Computed values

Calculations on a vacancy–Ga defect pair (V_Ge–Ga_Ge) in diamond-cubic germanium in Fd-3m, cubic (at the measured lattice, charge -2, spin 1/2, about Cs symmetry, nucleus: Ge with 4 Ge at 2.45 to 2.48 Å, 4.29 Å from the atom with the most spin, mean of 2 alike) with PBEsol on HSE06 geometries (remark: probably depends on the cell's size; sensitive to the k-mesh; the isotropic part lacks core polarization) yield an a_iso(⁷³Ge) of -3.72 MHz and a b(⁷³Ge) (hyperfine tensor with A∥ = a + 2b) of -1.08 MHz.
With HSE, we obtain for a Ge–Ga defect pair (Ge_Si–Ga_Si) in quartz (silica) in P3₂21, trigonal (charge 0, spin 1/2, about C1 symmetry, nucleus: Ge with 4 O at 1.71 to 1.81 Å, part of the defect, 1.81 Å from the atom with the most spin) (remark: HSE06, which gave the structure, may spread the hole too far; the isotropic part lacks core polarization) an a_iso(⁷³Ge) of 17.1 MHz and a b(⁷³Ge) (hyperfine tensor with A∥ = a + 2b) of 0.41 MHz.
Calculations on Ge replacing La in hexagonal lanthana (charge 0, spin 1/2, about C3v symmetry, nucleus: Ge with 4 O at 1.89 to 1.93 Å, part of the defect and with the most spin) with r2SCAN on HSE06 geometries (remark: this charge is never the stable one; the isotropic part lacks core polarization) yield an a_iso(⁷³Ge) of -688 MHz and a b(⁷³Ge) (hyperfine tensor with A∥ = a + 2b) of -12.2 MHz.
With PBEsol on HSE06 geometries, we obtain for a vacancy–Sn defect pair (V_Si–Sn_Ge) in zinc-blende Si₀.₅Ge₀.₅ (an ordered alloy, charge +1, spin 1/2, about Cs symmetry, nucleus: Ge with 3 Si at 2.40 to 2.44 Å, 3.86 Å from the atom with the most spin, mean of 2 alike) (remark: sensitive to the k-mesh; rough, as it's sensitive to the k-mesh; the isotropic part lacks core polarization) an a_iso(⁷³Ge) of -16.0 MHz and a b(⁷³Ge) (hyperfine tensor with A∥ = a + 2b) of -2.36 MHz.